Computed values

crystal & space group & functional & result \\
\hline
rhombohedral As12 Ba14 Sn3 & R3 & r2SCAN+rVV10 & second-order elastic constant C$_{11}$ 66.9 GPa; second-order elastic constant C$_{12}$ 22.7 GPa; second-order elastic constant C$_{13}$ 23.1 GPa; second-order elastic constant C$_{33}$ 54.4 GPa; second-order elastic constant C$_{44}$ 23.9 GPa; second-order elastic constant C$_{14}$ 2.3 GPa \\
orthorhombic Ag1 Bi1 Pd1 S3 & P2$_1$2$_1$2$_1$ & r2SCAN & second-order elastic constant C$_{11}$ 30.4 GPa; second-order elastic constant C$_{12}$ 28.0 GPa; second-order elastic constant C$_{13}$ 34.4 GPa; second-order elastic constant C$_{22}$ 73.2 GPa; second-order elastic constant C$_{23}$ 34.6 GPa; second-order elastic constant C$_{33}$ 73.3 GPa \\
orthorhombic Ga2 Mg3 Zn2 & Immm & r2SCAN & second-order elastic constant C$_{44}$ 47.9 GPa; second-order elastic constant C$_{55}$ 16.9 GPa; second-order elastic constant C$_{66}$ 23.7 GPa \\
hexagonal B3 F12 Mg1 & P6$_3$/m & r2SCAN+rVV10 & second-order elastic constant C$_{11}$ 25.0 GPa; second-order elastic constant C$_{12}$ 17.6 GPa; second-order elastic constant C$_{13}$ 14.9 GPa; second-order elastic constant C$_{33}$ 122 GPa; second-order elastic constant C$_{44}$ 19.9 GPa \\
monoclinic Fe2 Pt8 Ti1 & C2/m & r2SCAN & second-order elastic constant C$_{46}$ 11.2 GPa \\
Sm2MgIrO6 & P21/c & r2SCAN & second-order elastic constant C$_{44}$ 94.3 GPa; second-order elastic constant C$_{55}$ 55.9 GPa; second-order elastic constant C$_{66}$ 91.8 GPa; second-order elastic constant C$_{15}$ -8.8 GPa; second-order elastic constant C$_{25}$ -4.7 GPa; second-order elastic constant C$_{35}$ 15.6 GPa \\
C14H34B18CoOS4 & P1 & r2SCAN+rVV10 & second-order elastic constant C$_{11}$ 21.7 GPa; second-order elastic constant C$_{12}$ 8.0 GPa; second-order elastic constant C$_{13}$ 6.9 GPa; second-order elastic constant C$_{22}$ 18.8 GPa; second-order elastic constant C$_{23}$ 5.6 GPa; second-order elastic constant C$_{33}$ 34.7 GPa \\
triclinic C$_7$H$_{12}$N$_6$ & P$\bar{1}$ & r2SCAN+rVV10 & second-order elastic constant C$_{24}$ 1.8 GPa; second-order elastic constant C$_{25}$ 0.1 GPa; second-order elastic constant C$_{26}$ -1.5 GPa; second-order elastic constant C$_{34}$ 16.2 GPa; second-order elastic constant C$_{35}$ -8.8 GPa; second-order elastic constant C$_{36}$ -4.4 GPa \\